At the r2SCAN meta-GGA level, V3WFe2 in P4/mmm shows a W magnetic moment of 0.28 μB and a Fe magnetic moment of 2.50 μB.
At the r2SCAN+rVV10 level, Na3Ac2PuSe6 in C2/m shows a magnitude of ms(Pu) with SOC of 4.67 μB and a total spin magnetic moment with spin-orbit coupling of 4.86 μB per formula unit.
At the r2SCAN+rVV10 level, monoclinic C11H13NO in P21, #4 shows a bulk modulus divided by modulus of rigidity of 2.22, a longitudinal acoustic velocity of 3.82 km s⁻¹, a vt of 2.03 km s⁻¹, a mean acoustic wave velocity of 2.26 km s⁻¹, a θD of 330 K and a minimum lattice thermal conductivity κ_min of 1.0 W/(m·K).
According to r2SCAN meta-GGA, triclinic V6GaAl2 in P-1, #2 has an enthalpy of formation of -0.20 eV atom⁻¹.
At the r2SCAN meta-GGA level, Co4PdPt5 in P4/mmm shows a magnetic moment per atom of 1.04 μB/atom.
At the r2SCAN meta-GGA level, orthorhombic LaRhGe2 in Immm, #71 shows an electric field gradient (EFG) Vzz at rhodium nuclei of -7.14 ×10²¹ V/m² and an electric field gradient asymmetry η at the rhodium nucleus of 0.78.
According to r2SCAN meta-GGA, tetragonal MgZn4Al2 in I4/mmm, #139 has a shortest Al–Al distance of 2.57 angstrom, a shortest Zn–Zn distance of 2.57 angstrom and a shortest Mg–Zn bond length of 2.85 angstrom.
At the r2SCAN + SOC level, orthorhombic NaH2AsO4·H2O in P212121, #19 shows a SOC-induced valence-band spin splitting of 1 meV and a spin-orbit-induced spin splitting in the conduction band of 0.00 meV.